{"compound": "Zn4Hf4BiSb3", "space_group": "I4mm", "method": "DFT (r2SCAN)", "formation energy [eV per atom]": -0.33}
{"compound": "BaCa2PAs", "space_group": "P4mm", "method": "DFT (r2SCAN)", "formation energy [eV per atom]": -1.23}
{"compound": "Fe2NiSn", "space_group": "F-43m", "method": "r²SCAN+rVV10", "formation energy [eV per atom]": -0.03}
{"compound": "Ag4Pb2S2Te3Se", "space_group": "P1", "method": "DFT-PBEsol", "formation energy [eV per atom]": -0.03}
{"compound": "In3Ga2Al2P7", "space_group": "I-4m2", "method": "DFT-PBEsol", "formation energy [eV per atom]": -0.35}
{"compound": "SrCaAuAs", "space_group": "F-43m", "method": "hybrid DFT (HSE06)", "formation energy [eV per atom]": -0.99}
{"compound": "BaCa3Te4", "space_group": "Pm-3m", "method": "vdW-DF-cx", "formation energy [eV per atom]": -1.67}
{"compound": "Al6N2P2SbAs", "space_group": "P1", "method": "r²SCAN-L", "remark": "doubtful: it includes the strain energy of another functional's geometry", "formation energy [eV per atom]": -0.66}
{"compound": "Sc2Co3Ga", "space_group": "R-3m", "method": "r²SCAN+rVV10", "formation energy [eV per atom]": -0.31}
{"compound": "BaSc2ZnSe5", "space_group": "I4/mcm", "method": "hybrid DFT (HSE06)", "formation energy [eV per atom]": -1.61}
{"compound": "CoFeB2", "space_group": "Amm2", "method": "hybrid DFT (HSE06)", "remark": "doubtful", "formation energy [eV per atom]": -0.08}
{"compound": "Ni3Al2Sn", "space_group": "P-3m1", "method": "MACE-MPA-0 (machine-learned potential)", "formation energy [eV per atom]": -0.40}